zinc-blende BP, substitutional nickel impurity at the boron site, charge +1, no free-carrier scattering, 1e20 defects/cm³, 300 K, relaxation-time approximation | r²SCAN + T-matrix and Boltzmann transport (remark: this method missed its lab check on dopants that give free carriers; rough, as its electronic state depends on the k-points) | phonon frequency (below which 50% of the heat is carried): 4.7 THz | phonon mean free path (below which 50% of the heat is carried): 83 nm
intermediate in the aqueous cleavage of the Si-C bond of Si(OSiH3)2(OH)-CH3 (a cluster model of a low-k organosilicate) by water (helped by NH3), 3 further explicit waters, etchant at 1 mol/L, associative path; at this point: adduct | B3LYP-D4/C-PCM | Si-C distance (bond to the leaving group): 1.878 Å
the reaction Ru(CH2CHCH2)2(cod)* → Ru(CH2CHCH2)(cod)* + CH2CHCH2* on Ru(0001) precovered with 7.5 CO per nm², 1.59 nm² cell, cod: 1,5-cyclooctadiene | rev-vdW-DF2 (remark: the barrier may be too high, as the path starts above the reactants' lowest state; the saddle has no imaginary mode on a rigid slab; a lower path may have been missed; the saddle is mainly another motion than the bond's breaking) | Ru-C distance in the transition state (breaking bond): 2.63 Å | net Bader charge on the adsorbate in the transition state: 0.40 e | zero-point correction to the forward barrier: -0.03 eV
RP-phase Sr3Hf2O7, (001) film at 0% biaxial strain, space group Cmc21, the ideal Ruddlesden-Popper cell's axes a ≤ b | DFT (PBEsol) (remark: the same calculation in r2SCAN+rVV10 missed its lab check; r2SCAN+rVV10 missed a lab check of how strain shifts anatase's soft mode) | soft-mode frequency along a: 93 cm-1 | soft-mode frequency along b: 93 cm-1 | soft-mode share of the ionic permittivity along a: 0.10 | soft-mode share of the ionic permittivity along b: 0.10
HfO2(-111) (monoclinic, clean surface), band of the umbrella of CH3 bonded to Si (2 modes per cell) at the reacting site after the step SiMe2(NMe2)2 → SiMe2(NMe2)* + NMe2*, 1.3 nm² cell | DFT (PBEsol) (remark: not checked against measurements; the product may have lower forms) | infrared intensity (per cell, field normal to the surface): 3.0 km/mol
Ta(CH3O)4N* + H* → Ta(CH3O)3N* + CH3OH* on the N-terminated ε-TaN(10-11) surface | r²SCAN+rVV10//rev-vdW-DF2 (remark: this method puts whole depositions too far uphill) | reaction energy (each species adsorbed separately): 0.69 eV
(-111)-oriented monoclinic ZrO2 after surface hydroxylation (4.5 × 10¹⁴ OH/cm² in bridging sites), N atom (in C4H12HfN2; bonded to 2 C and Hf, and to Zr of the surface) of the adsorbed product of the step O-H* + O-Hf(NMe2)3* → (O)2Hf(NMe2)2* + HNMe2 (earlier: Hf(NMe2)4 binds at O-H and loses NMe2 as HNMe2), coverage 0.75 per nm² | r²SCAN+rVV10 (remark: the product may have lower forms) | shortest bond length N-C: 1.46 Å | longest bond length N-C: 1.47 Å | bond length N-Hf: 2.20 Å | bond length N-Zr (to the surface): 2.40 Å | height above the adsorbate-free surface's top heavy atom: 1.1 Å
amorphous Ga-Zn oxide (Ga:Zn = 5:1), Ga atom (bonded to 4 O at 1.82 to 1.90 Å), defect-free, quenched sample 6 | HSE06 on r²SCAN geometries (remark: such values missed their lab check; a learned potential made the glass) | quadrupole coupling C_Q of ⁷¹Ga: -13.9 MHz
O vacancy near the interface of Hf0.5Zr0.5O2/SiO2 on Si(001), 0.6 Å into the amorphous SiO2 from interface 2, the first interface of SiO2 with Hf0.5Zr0.5O2, at a site bonded to 2 Si | HISS (remark: one site in one model; one charge is only metastable; the carrier is trapped on other atoms nearby; not converged with the cell's size; the same calculation in HSE06 missed its lab check) | transition level above valence band of Si (+1/0): -1.78 eV
a-In–Ga–Zn–O with cation ratio In:Ga:Zn = 5:1:6, O atom (bonded to 4 Zn; 3.42 Å from the defect) at interstitial H (charge -1; as a hydroxyl; nearest metals Zn at 2.6 Å, In at 2.7 Å, Ga at 2.8 Å, Zn at 2.8 Å and In at 2.8 Å) | DFT (r2SCAN) (remark: such values missed their lab check; a learned potential made the glass; it may ionize in a larger cell; metals trap two of the electrons, and in HSE06 such forms are almost never as stable as charge +1) | quadrupole coupling C_Q of ¹⁷O: -1.96 MHz | field-gradient asymmetry η: 0.22
cubic ordered AlSb0.125As0.875 (space group F-43m), substitutional germanium impurity at the arsenic site, an ordered alloy, on the 24g site with 4 Al neighbours at a mean 2.47 Å | DFT (r2SCAN) | unpaired electrons (charge 0): 1 | unpaired electrons (charge -1): 0.0 | local moment on the Ge atom (charge 0, in its PAW sphere): 0.12 μB
interstitial H near the HfO2/GaAs(110) interface, 1.7 Å into the amorphous HfO2 from interface 2, the lower (110) face of GaAs against HfO2, bonded to 1 O at charge +1, bonded to 1 Ga + 1 Hf at charge -1, Fermi level at the VBM of GaAs, against H2 molecules | DFT (r2SCAN) (remark: one site in one model; the H stays a proton, with its electrons on the stack's own atoms; not checked against measurements) | formation energy (charge 0): 0.96 eV
adsorbate-free β-Si3N4(0001), C atom (bonded to O and W; one of 3 alike) of intact adsorbed W(CO)6, coverage 0.67 per nm² | PBEsol ΔSCF on r²SCAN+rVV10 geometries (remark: its lab check passed, but had no case like this; the surface is metastable, as it has a lower form) | core-level C 1s binding energy (from the vacuum level of the adsorbate-free surface, calibrated to one measured line): 290.30 eV
Si–Si bond cleavage by water in the Si cluster model SiH2(SiH3)-SiH3 in the aqueous phase, 1 further explicit water, in pure water, direct path with no adduct | ωB97M-V/SMD//B3LYP-D4 (remark: this method missed its lab check) | electronic energy of the reactant complex relative to the separated reactants: -14.3 kJ/mol | electronic energy of the transition state relative to the separated reactants (Si-O forms, Si-Si breaks and H transfer): 120.9 kJ/mol | electronic energy of the product complex relative to the separated reactants: -76.7 kJ/mol
C_Hf defect near the interface between amorphous HfO2 and the amorphous SiO2 beneath it, 0.1 Å into the amorphous SiO2 from interface 2, at a site bonded to 7 O | HISS (remark: one site in one model; includes a wider rearrangement of the stack; not converged with the cell's size; the same calculation in HSE06 missed its lab check) | effective correlation energy U (charge 0): 4.20 eV | effective correlation energy U (charge -1): -1.95 eV | effective correlation energy U (charge -2): 2.61 eV | effective correlation energy U (charge -3): -1.07 eV
clean W(110) + 7.1 Cl/nm², recoil ejection of WCl from the surface, kick along the outward normal to the group WCl as a whole with ligands that it shared with its neighbours, which has 10 W-W, 1 W-Cl and 2 Cl-W bonds to the surface and whose W lies 1.93 Å below the highest atom, 0.85 nm² cell at 0 K | r²SCAN molecular dynamics (remark: this method missed its lab check on differences between elements' cohesive energies; it probably has to squeeze past another atom; the threshold for a recoil of one of its atoms alone could be quite different) | threshold recoil energy: 12.3 eV | ratio of the threshold recoil energy to the frozen-atom removal energy: 1.19